Relaxed structures from a DFT study of randomly placed Cu atoms on Ni sites in NiSi (Pnma); 3.1 per 100 lattice sites, or 6% of the Ni sites

They can include metastable forms, forms that only their symmetry keeps from distorting, and reference structures, such as a clean host or a free molecule. Many lattices were held, and may come from another functional. Learned potentials proposed many of the starting structures, and made any amorphous part.

A periodic cell (6 Cu, 90 Ni and 96 Si atoms), relaxed in PBEsol with the lattice free:
192
Lattice="-0.0043 6.7742 -11.0269 -10.1856 -6.767 -5.5132 -10.1811 6.7668 5.5051" pbc="T T T"
Ni -10.271 -0.842 -14.837
Si -11.833 0.862 -14.264
Si -13.646 2.544 -13.298
Si -8.566 2.567 -13.339
Ni -10.131 0.853 -12.755
Ni -10.15 4.243 -12.763
Ni -15.224 4.251 -12.763
Cu -5.021 4.274 -12.808
Ni -12.684 0.858 -12.057
Ni -12.687 4.236 -12.062
Ni -7.587 4.219 -12.069
Cu -7.588 0.825 -12.03
Si -11.099 -0.853 -11.52
Si -11.092 2.548 -11.516
Si -5.941 2.573 -11.499
Si -16.184 5.929 -11.526
Si -11.116 5.94 -11.525
Si -6.023 5.96 -11.473
Si -9.328 4.279 -10.577
Si -9.32 -2.539 -10.504
Si -14.371 0.847 -10.547
Si -9.367 0.806 -10.523
Si -14.365 4.24 -10.542
Si -4.159 4.241 -10.492
Ni -12.78 -0.844 -9.997
Ni -7.683 -0.831 -9.993
Ni -12.781 2.541 -10.002
Cu -7.716 2.545 -10.017
Ni -17.876 5.919 -10.029
Ni -12.79 5.931 -9.999
Ni -7.708 5.905 -9.994
Ni -2.596 5.938 -9.997
Ni -10.234 -4.242 -9.293
Ni -10.253 -0.86 -9.279
Ni -15.318 2.532 -9.298
Ni -5.161 2.544 -9.288
Ni -10.219 2.558 -9.309
Ni -15.32 5.932 -9.305
Ni -10.259 5.944 -9.309
Ni -5.133 5.939 -9.291
Si -11.831 -2.545 -8.751
Si -11.829 0.855 -8.759
Si -16.889 4.23 -8.814
Si -11.836 4.236 -8.763
Si -16.891 7.615 -8.816
Si -11.827 7.617 -8.756
Si -6.718 7.623 -8.81
Si -6.716 0.817 -8.713
Si -1.655 4.238 -8.748
Si -6.719 4.271 -8.707
Si -18.769 5.914 -7.874
Si -13.624 -0.846 -7.785
Si -8.55 -0.849 -7.781
Si -13.632 2.539 -7.787
Si -3.449 2.535 -7.785
Si -13.648 5.921 -7.786
Si -8.577 5.903 -7.813
Si -3.45 5.94 -7.778
Si -13.602 9.273 -7.814
Si -8.565 9.34 -7.831
Si -8.576 2.551 -7.733
Ni -10.143 0.84 -7.25
Ni -10.147 11.009 -7.257
Ni -10.138 -2.546 -7.242
Ni -15.216 0.834 -7.247
Ni -5.026 0.83 -7.237
Ni -15.243 4.213 -7.239
Ni -10.154 4.239 -7.249
Ni -5.019 4.237 -7.242
Ni -15.243 7.634 -7.241
Ni -10.124 7.627 -7.239
Ni -5.07 7.621 -7.23
Ni -12.682 4.233 -6.551
Ni -12.703 11.006 -6.567
Ni -7.591 10.984 -6.557
Ni -12.684 -2.543 -6.545
Ni -7.591 -2.533 -6.54
Ni -12.675 0.849 -6.548
Ni -7.595 0.854 -6.538
Cu -17.758 4.247 -6.519
Ni -2.501 4.232 -6.545
Ni -7.594 4.251 -6.53
Ni -12.684 7.608 -6.545
Cu -7.577 7.618 -6.513
Si -11.09 -4.228 -6.001
Si -11.101 -0.859 -6.006
Si -5.998 -0.847 -5.994
Si -16.146 2.494 -5.98
Si -11.088 2.538 -6.003
Si -5.952 2.539 -6.032
Si -16.1 5.922 -5.965
Si -11.097 5.937 -6.003
Si -5.96 5.89 -5.971
Si -11.097 9.319 -6.014
Si -5.958 9.354 -5.982
Si -11.105 12.698 -6.024
Si -9.326 0.809 -5.051
Si -9.323 4.276 -5.05
Si -9.286 11.001 -5.056
Si -9.292 -5.927 -5.045
Si -14.369 -2.534 -5.027
Si -9.277 -2.537 -5.034
Si -14.358 0.839 -5.031
Si -4.187 0.848 -5.025
Si -14.362 4.213 -5.031
Si -4.177 4.223 -5.015
Si -14.367 7.62 -5.02
Si -9.323 7.62 -4.993
Ni -12.779 -4.225 -4.483
Ni -7.695 -4.244 -4.498
Ni -12.779 -0.847 -4.486
Ni -7.693 -0.81 -4.492
Ni -17.868 2.545 -4.49
Ni -12.774 2.535 -4.49
Cu -7.703 2.544 -4.519
Ni -2.595 2.537 -4.484
Ni -12.781 5.92 -4.488
Ni -7.685 5.917 -4.478
Ni -12.776 9.304 -4.492
Ni -7.687 9.296 -4.498
Ni -10.247 -4.228 -3.798
Ni -10.241 -0.861 -3.787
Ni -5.129 -0.854 -3.789
Ni -15.323 -0.841 -3.791
Ni -15.325 2.531 -3.786
Ni -10.212 2.54 -3.802
Ni -5.159 2.537 -3.787
Ni -15.313 5.909 -3.779
Ni -10.245 5.926 -3.777
Ni -5.129 5.926 -3.78
Ni -10.253 9.33 -3.798
Si -6.779 -2.529 -3.295
Si -11.836 -2.537 -3.242
Si -16.92 0.846 -3.242
Si -11.822 0.848 -3.249
Si -6.712 0.821 -3.206
Si -1.631 0.853 -3.247
Si -16.915 4.229 -3.24
Si -11.823 4.223 -3.248
Si -6.714 4.263 -3.203
Si -11.828 7.615 -3.245
Si -6.726 7.611 -3.239
Si -13.633 -0.84 -2.279
Si -8.545 -0.847 -2.274
Si -3.399 -0.793 -2.298
Si -18.723 2.538 -2.277
Si -13.633 2.537 -2.282
Si -3.457 2.54 -2.28
Si -13.622 5.912 -2.276
Si -8.548 5.929 -2.268
Si -8.561 9.284 -2.313
Si -8.57 2.543 -2.227
Ni -15.226 0.847 -1.733
Ni -10.139 0.839 -1.738
Ni -5.032 0.833 -1.714
Ni -15.224 4.225 -1.732
Ni -10.14 4.237 -1.734
Ni -5.029 4.233 -1.719
Ni -10.142 7.616 -1.734
Ni -10.129 10.989 -1.732
Ni -17.773 0.844 -1.037
Ni -7.595 0.849 -1.023
Ni -12.684 0.852 -1.04
Ni -2.492 0.869 -1.028
Ni -12.674 4.226 -1.04
Ni -7.587 4.235 -1.026
Ni -12.679 7.613 -1.038
Ni -7.589 7.632 -1.04
Si -16.182 2.537 -0.496
Si -11.089 2.538 -0.499
Si -5.989 2.539 -0.482
Si -11.086 5.926 -0.491
Si -5.998 5.927 -0.485
Si -11.088 9.303 -0.489
Si -9.286 0.85 0.473
Si -14.373 0.853 0.473
Si -4.175 0.857 0.49
Si -14.361 4.229 0.462
Si -9.281 4.235 0.477
Si -9.271 7.613 0.475
Ni -12.778 2.534 1.017
Ni -7.689 2.548 1.016
Ni -12.774 5.926 1.012
Ni -7.684 5.926 1.024
Ni -10.247 2.539 1.711
Ni -5.136 2.547 1.729
Ni -15.318 2.557 1.721
Ni -10.229 5.924 1.718
Si -11.83 4.232 2.257
Si -6.724 4.237 2.264
Si -8.54 5.917 3.235
Ni -10.13 7.611 3.773

A periodic cell (6 Cu, 90 Ni and 96 Si atoms), relaxed in PBEsol with the lattice free:
192
Lattice="-0.0029 0 -11.053 -10.2182 -10.106 -0.0025 -10.2169 10.1047 -0.0027" pbc="T T T"
Si -14.491 -2.545 -10.597
Si -9.309 -2.519 -10.571
Si -4.198 -2.523 -10.577
Si -9.312 0.848 -10.58
Si -4.195 0.835 -10.573
Si -14.453 0.892 -10.58
Si -14.405 4.229 -10.572
Si -9.301 4.207 -10.577
Si -4.24 4.154 -10.601
Si -9.313 7.569 -10.574
Si -9.28 -5.891 -10.532
Si -19.574 0.837 -10.522
Cu -12.832 -0.853 -10.055
Ni -7.709 -7.585 -10.02
Cu -12.848 -4.212 -10.038
Ni -7.71 -4.195 -10.023
Ni -17.93 -0.843 -10.02
Ni -7.714 -0.837 -10.02
Ni -2.601 -0.85 -10.019
Ni -12.819 2.52 -10.018
Ni -7.713 2.516 -10.021
Ni -2.617 2.538 -10.002
Ni -12.823 5.899 -10.022
Ni -7.713 5.888 -10.023
Ni -10.27 -7.564 -9.309
Ni -15.362 -4.243 -9.334
Ni -10.271 -4.212 -9.32
Ni -5.162 -4.201 -9.328
Ni -15.359 -0.834 -9.322
Ni -10.273 -0.83 -9.334
Ni -5.156 -0.841 -9.325
Ni -10.26 2.535 -9.325
Ni -5.163 2.506 -9.32
Ni -15.38 2.556 -9.315
Ni -10.268 5.885 -9.329
Ni -10.276 9.239 -9.321
Si -6.757 -5.881 -8.772
Si -16.974 -2.538 -8.784
Si -6.749 -2.516 -8.771
Si -16.971 0.843 -8.773
Si -6.755 0.837 -8.768
Si -1.649 0.838 -8.775
Si -11.861 4.212 -8.775
Si -6.755 4.2 -8.776
Si -11.867 7.57 -8.77
Si -11.854 -5.92 -8.723
Si -11.817 -2.523 -8.71
Si -11.837 0.873 -8.748
Si -8.57 -7.572 -7.81
Si -13.711 -4.226 -7.753
Si -8.566 -4.202 -7.81
Si -18.801 -0.85 -7.819
Si -13.701 -0.84 -7.767
Si -8.575 -0.837 -7.815
Si -3.469 -0.847 -7.814
Si -13.68 2.543 -7.812
Si -8.573 2.524 -7.812
Si -3.478 2.517 -7.797
Si -13.691 5.899 -7.815
Si -8.574 5.883 -7.817
Ni -10.173 -9.265 -7.274
Ni -15.285 -2.551 -7.281
Ni -5.063 -2.522 -7.256
Ni -5.066 0.834 -7.257
Ni -15.274 0.874 -7.276
Ni -15.282 4.223 -7.257
Ni -10.17 4.208 -7.26
Ni -5.071 4.191 -7.253
Ni -10.171 7.563 -7.265
Ni -10.158 -5.888 -7.247
Ni -10.143 -2.522 -7.232
Ni -10.159 0.845 -7.246
Ni -7.615 -5.886 -6.564
Ni -17.84 -2.532 -6.568
Ni -12.71 -2.522 -6.553
Ni -7.618 -2.517 -6.561
Ni -17.84 0.839 -6.568
Ni -12.711 0.848 -6.567
Ni -7.62 0.84 -6.56
Ni -2.51 0.83 -6.566
Ni -12.726 4.22 -6.566
Ni -7.616 4.201 -6.564
Ni -12.727 7.576 -6.565
Ni -12.726 -5.905 -6.546
Si -16.219 -0.84 -6.111
Si -11.142 -7.58 -6.025
Si -11.119 -4.209 -5.999
Si -6.022 -4.201 -6.01
Si -11.121 -0.835 -5.993
Si -6.025 -0.842 -6.006
Si -0.913 -0.848 -6.023
Si -16.242 2.539 -6.016
Si -11.128 2.533 -6.008
Si -6.024 2.514 -6.004
Si -11.14 5.884 -6.013
Si -6.034 5.881 -6.012
Si -9.355 -9.226 -5.082
Si -9.3 -5.886 -5.051
Si -14.412 -2.556 -5.088
Si -4.2 0.83 -5.051
Si -14.398 0.878 -5.082
Si -14.413 4.22 -5.052
Si -9.305 4.203 -5.054
Si -9.344 7.531 -5.068
Si -14.418 -5.904 -5.045
Si -9.298 -2.522 -5.029
Si -4.196 -2.523 -5.049
Si -9.304 0.845 -5.038
Ni -7.719 -7.578 -4.518
Ni -12.821 -4.199 -4.506
Ni -7.706 -4.2 -4.498
Cu -17.929 -0.846 -4.525
Ni -12.836 -0.838 -4.488
Ni -7.711 -0.835 -4.491
Ni -2.596 -0.846 -4.496
Ni -12.816 2.539 -4.497
Ni -7.709 2.521 -4.494
Ni -2.609 2.496 -4.503
Ni -12.823 5.896 -4.496
Ni -7.72 5.884 -4.496
Ni -10.283 -7.563 -3.807
Ni -15.372 -4.212 -3.808
Ni -10.261 -4.219 -3.793
Ni -5.156 -4.202 -3.8
Cu -15.396 -0.849 -3.776
Ni -10.266 -0.838 -3.791
Ni -5.155 -0.843 -3.798
Ni -15.363 2.53 -3.804
Ni -10.266 2.534 -3.8
Ni -5.156 2.52 -3.801
Ni -10.272 5.874 -3.797
Ni -10.255 9.263 -3.825
Si -11.916 -5.902 -3.298
Si -6.746 -5.889 -3.258
Si -11.861 0.853 -3.251
Si -6.75 4.203 -3.251
Si -11.86 7.577 -3.252
Si -16.995 -2.611 -3.198
Si -11.859 -2.525 -3.25
Si -6.742 -2.512 -3.248
Si -6.746 0.842 -3.243
Si -1.64 0.832 -3.241
Si -16.964 0.912 -3.237
Si -11.865 4.213 -3.242
Si -8.562 -7.59 -2.335
Si -13.681 -4.22 -2.298
Si -8.528 -4.168 -2.304
Si -18.84 -0.874 -2.272
Si -13.639 -0.836 -2.254
Si -8.579 -0.833 -2.286
Si -3.467 -0.847 -2.287
Si -13.683 2.533 -2.286
Si -8.572 2.525 -2.291
Si -3.464 2.515 -2.286
Si -13.679 5.901 -2.289
Si -8.589 5.88 -2.271
Cu -10.164 -5.903 -1.774
Ni -10.166 -9.246 -1.721
Ni -15.268 -2.536 -1.741
Ni -10.162 -2.543 -1.744
Ni -5.059 -2.525 -1.73
Ni -15.286 0.844 -1.715
Ni -5.058 0.836 -1.731
Ni -10.169 0.867 -1.74
Ni -15.275 4.235 -1.741
Ni -10.172 4.206 -1.73
Ni -5.062 4.199 -1.74
Ni -10.182 7.559 -1.735
Ni -7.635 -5.899 -1.055
Ni -12.719 -5.896 -1.045
Ni -17.835 -2.52 -1.025
Ni -12.734 -2.54 -1.028
Ni -7.612 -2.503 -1.032
Cu -17.817 0.836 -0.978
Ni -7.617 0.837 -1.037
Ni -2.51 0.832 -1.034
Ni -12.726 0.854 -1.028
Ni -12.724 4.213 -1.037
Ni -7.615 4.197 -1.038
Ni -12.721 7.579 -1.04
Si -11.104 -4.189 -0.483
Si -6.028 -4.202 -0.486
Si -16.198 -0.876 -0.456
Si -11.088 -0.84 -0.534
Si -6.016 -0.84 -0.48
Si -0.909 -0.846 -0.486
Si -11.13 2.535 -0.476
Si -6.031 2.509 -0.489
Si -16.205 2.591 -0.467
Si -11.133 5.887 -0.479
Si -6.03 5.875 -0.489
Si -11.154 -7.606 -0.444

A periodic cell (6 Cu, 90 Ni and 96 Si atoms), relaxed in PBEsol with the lattice free:
192
Lattice="5.1018 0.0031 -11.0232 10.2059 6.751 5.5107 5.1079 -13.5148 0.0063" pbc="T T T"
Si 6.005 -2.539 -10.537
Ni 7.591 -7.578 -9.989
Ni 7.604 -4.221 -9.993
Ni 7.603 -0.858 -9.993
Ni 10.171 -10.968 -9.284
Ni 10.16 -7.597 -9.286
Ni 10.16 -4.227 -9.294
Ni 5.035 -0.843 -9.304
Si 8.512 -9.289 -8.787
Si 13.661 -9.293 -8.762
Si 8.577 0.832 -8.766
Si 8.563 -5.903 -8.742
Si 8.561 -2.544 -8.746
Si 11.905 -11.026 -7.804
Si 6.748 -7.593 -7.777
Si 11.893 -7.552 -7.808
Si 6.746 -4.221 -7.787
Si 11.855 -4.222 -7.791
Si 11.843 -0.852 -7.778
Si 6.739 -0.85 -7.802
Cu 10.274 -9.287 -7.28
Ni 15.352 -9.312 -7.254
Ni 10.254 -5.916 -7.235
Ni 15.366 -5.883 -7.248
Ni 10.258 -2.556 -7.245
Ni 5.16 -2.537 -7.236
Ni 10.255 0.85 -7.249
Ni 5.165 0.856 -7.231
Ni 12.789 -9.287 -6.55
Ni 7.724 -9.279 -6.539
Ni 7.699 -5.898 -6.533
Ni 12.814 -5.898 -6.53
Ni 7.698 -2.526 -6.539
Ni 12.809 -2.537 -6.537
Ni 7.707 0.817 -6.536
Ni 12.806 0.84 -6.531
Ni 12.799 4.239 -6.533
Si 9.272 -11.002 -5.965
Si 9.29 -7.564 -5.959
Si 14.451 -7.601 -6.044
Si 9.288 -4.214 -5.988
Si 14.397 -4.204 -5.986
Si 9.347 -0.853 -6.031
Si 4.203 -0.847 -5.985
Si 14.402 -0.847 -5.99
Si 9.28 2.521 -5.998
Si 14.396 2.529 -5.98
Si 11.063 4.177 -5.055
Si 6.016 -9.283 -5.037
Si 11.102 -9.334 -5.004
Si 6.008 -5.909 -5.031
Si 11.085 -5.862 -5.042
Si 16.166 -5.875 -5.046
Si 5.969 -2.58 -5.045
Si 11.12 -2.533 -5.031
Si 16.229 -2.53 -5.034
Si 11.116 0.835 -5.03
Si 16.211 0.845 -5.025
Si 5.982 0.877 -5.038
Ni 7.595 -10.979 -4.473
Ni 7.599 -7.591 -4.478
Cu 12.708 -7.594 -4.52
Cu 17.802 -7.606 -4.514
Ni 17.797 -4.26 -4.472
Ni 7.605 -4.202 -4.474
Ni 12.714 -4.235 -4.472
Ni 2.501 -0.858 -4.482
Cu 7.594 -0.859 -4.516
Ni 12.714 -0.85 -4.483
Ni 7.608 2.524 -4.474
Ni 12.702 2.546 -4.479
Ni 10.14 -10.986 -3.759
Ni 5.062 -7.604 -3.778
Ni 10.184 -7.596 -3.786
Ni 15.266 -7.605 -3.801
Ni 5.047 -4.242 -3.776
Ni 10.163 -4.202 -3.771
Ni 15.267 -4.196 -3.771
Ni 5.075 -0.852 -3.79
Ni 15.263 -0.85 -3.781
Ni 10.149 -0.85 -3.789
Ni 10.16 2.51 -3.777
Ni 15.261 2.523 -3.777
Si 8.551 -9.28 -3.233
Si 13.686 -9.321 -3.206
Si 8.579 -5.894 -3.244
Si 13.694 -5.883 -3.2
Si 18.792 -5.892 -3.195
Si 8.58 -2.558 -3.191
Si 3.464 -2.538 -3.236
Si 13.667 -2.535 -3.232
Si 3.459 0.823 -3.247
Si 13.666 0.843 -3.241
Si 8.574 0.858 -3.201
Si 13.679 4.19 -3.205
Si 6.793 -11.017 -2.283
Si 6.79 -7.552 -2.286
Si 6.737 -4.223 -2.27
Si 11.854 -4.221 -2.261
Si 16.956 -4.221 -2.254
Si 1.641 -0.851 -2.271
Si 11.865 -0.852 -2.284
Si 6.732 2.53 -2.272
Si 11.846 2.526 -2.268
Si 11.837 -7.602 -2.225
Si 16.935 -7.605 -2.234
Si 6.726 -0.85 -2.225
Cu 5.168 -9.288 -1.754
Ni 10.248 -9.29 -1.733
Ni 5.155 -5.931 -1.72
Ni 10.258 -5.901 -1.724
Ni 15.372 -5.91 -1.712
Ni 5.148 -2.545 -1.727
Ni 10.272 -2.521 -1.711
Ni 15.358 -2.531 -1.719
Ni 5.141 0.834 -1.731
Ni 10.271 0.807 -1.724
Ni 15.357 0.835 -1.727
Ni 10.264 4.231 -1.727
Ni 7.691 -9.287 -1.034
Ni 12.81 -9.303 -1.017
Ni 7.717 -5.887 -1.023
Ni 12.814 -5.918 -1.016
Ni 17.907 -5.925 -1.011
Ni 2.597 -2.54 -1.028
Ni 7.706 -2.539 -1.014
Ni 12.813 -2.533 -1.022
Ni 2.607 0.824 -1.025
Ni 12.805 0.841 -1.029
Ni 7.7 0.851 -1.018
Ni 12.803 4.217 -1.021
Si 9.306 -10.983 -0.484
Si 9.292 -7.589 -0.492
Si 14.41 -7.604 -0.464
Si 4.195 -4.23 -0.479
Si 9.313 -4.211 -0.471
Si 14.405 -4.222 -0.476
Si 4.188 -0.866 -0.481
Si 9.299 -0.851 -0.456
Si 14.4 -0.844 -0.478
Si 9.346 2.522 -0.524
Si 14.39 2.518 -0.487
Si 4.178 -7.57 -0.444
Si 6.017 -12.677 0.487
Si 6.043 -9.286 0.523
Si 11.075 -9.251 0.463
Si 6.02 -5.906 0.482
Si 11.117 -5.916 0.485
Si 16.217 -5.919 0.499
Si 6.011 -2.544 0.483
Si 11.132 -2.532 0.49
Si 5.968 0.795 0.465
Si 11.114 0.837 0.485
Si 11.108 4.214 0.49
Ni 7.617 -10.996 1.02
Ni 7.615 -7.586 1.025
Ni 12.712 -7.623 1.036
Ni 7.614 -4.216 1.029
Ni 12.713 -4.245 1.026
Ni 7.603 -0.838 1.037
Ni 12.71 -0.83 1.027
Cu 7.594 2.528 0.991
Ni 12.709 2.526 1.032
Ni 10.149 -7.589 1.732
Ni 15.27 -7.603 1.742
Ni 10.171 -4.214 1.731
Ni 15.269 -4.213 1.734
Ni 5.05 -0.87 1.735
Ni 10.169 -0.854 1.741
Ni 5.076 2.532 1.709
Ni 10.142 2.521 1.721
Si 13.628 -2.535 2.233
Si 8.575 -5.891 2.271
Si 13.672 -5.922 2.278
Si 8.569 -2.531 2.279
Si 8.58 0.807 2.31
Si 13.667 0.838 2.286
Si 8.58 4.242 2.305
Si 11.838 -7.607 3.232
Si 11.869 -4.223 3.24
Si 11.862 -0.849 3.247
Si 11.852 2.524 3.227
Si 6.735 2.53 3.276
Ni 15.367 -5.885 3.783
Ni 10.263 -2.535 3.79
Ni 10.265 0.842 3.797
Ni 10.27 4.19 3.784
Ni 12.798 -5.937 4.488
Ni 12.827 -2.542 4.485
Ni 12.799 0.85 4.49
Si 9.347 5.909 4.98
Si 14.383 -4.259 5.069
